Computed values

Within SevenNet-l3i5 (machine-learned potential), a (0001)-oriented surface of ordered Si₀.₅Ge₀.₅ (R3̄m) (H-passivated thin film, t = 19.4 Å) is found to have a surface energy relative to the bulk and H2 molecules of 0.255 J/m². Within LDA, a two-dimensional structure of lead(II) oxide (Pmn2₁) (4-layer) (remark: doubtful) is found to have a mean electron effective mass of 0.26 m_e. Within TPSS, a (100)-oriented surface of ScVSi₂ (Pmn2₁) (5.4 Å thin film) is found to have a work function of 3.78 eV. Within revPBE+D3(BJ), a neutral As-on-Zn antisite in ZnSiPAs (R3m) (28-atom cell, from the pure elements) (remark: doubtful: it includes the strain energy of another functional's geometry) is found to have a formation energy of 2.04 eV. RuRhAl2 (P4/mmm) was studied in RPBE, where its formation energy equals -0.89 eV/atom. The (10-11) surface of hcp Cu (P63/mmc) (5.9 Å film) was studied in PBEsol, where its density of states within about 0.2 eV of the Fermi level equals 0.336 states/eV per atom. Within PBE, S substituting for N in InAlN2 (R-3m) (1 in 14) is found to have a computed widest gap near the Fermi level of 1.248 eV and a computed gap between filled and empty levels of 0.000 eV. Experiment gives Al0.5In0.5N (alloy, wurtzite, P63mc) an optical gap of 2.56 eV (film, sputtered on sapphire, degenerate n-type 10^20-10^21 cm-3, Burstein-Moss shifted). Hf₃SnZr₄S₁₆ (C2/m) was studied in LDA (remark: doubtful: it includes the strain energy of another functional's geometry), where its energy of mixing from HfZrS4 and SnZrS4 in the P2/m structure equals 8.656 meV/atom. In₅GaN₆ (P31m) was studied in PBEsol, where its density equals 6.838 g/cm³, its mean distance to the nearest neighbour equals 2.067 Å, its lattice constant a equals 6.025 Å, its lattice constant c equals 5.623 Å, its mean distance from In to its 4 nearest neighbours equals 2.158 Å and its mean distance from Ga to its 4 nearest neighbours equals 1.965 Å. Within CHGNet 0.3.0 (machine-learned potential), WMo₂ (Fmmm) is found to have a volume of 16.1 Å³/atom. Within LDA, the (11-20) surface of GaInPSb (R3m) (8.5 Å film) is found to have an ionization energy of 5.08 eV. Within HSE06@PBE, a (112̄0)-oriented surface of ordered Ga₀.₇₅Al₀.₂₅As (P3m1) (10.0 Å thin film) is found to have a computed smallest direct gap of 2.062 eV. In experiments on Ga0.75Al0.25As (alloy, F-43m), the band gap is 1.81 eV (film, 300 K, direct, reflectivity). Within LDA, a neutral vacant aluminum site (next to 8 Al, 3 Nb and 1 Ti) in TiNbAl₆ (C2/m) (24-atom simulation cell) is found to have a density of states within about 0.4 eV of the Fermi level of 0.517 states/eV per atom. Within GFN1-xTB (tight binding), ordered Al₀.₇₅In₀.₂₅P₀.₅As₀.₅ (Fmm2) is found to have a volume of 22.5 Å³/atom. Within PBE, a (111)-oriented film of silver (~7 Å thick, outermost Ag replaced by Co) is found to have a spin polarisation near the Fermi level of -81.00 % and a largest spin moment on one atom of 1.940 μB. Within PBE, a neutral vacant molybdenum site (next to 6 S) in ordered MoS₁.₅Se₀.₅ (P3̄m1) (36-atom simulation cell) (remark: doubtful: the moment doesn't fit the electron count, so bands are partly filled on this k-mesh) is found to have a net spin moment of the cell of 0.963 μB and a largest spin moment on one atom of 0.161 μB.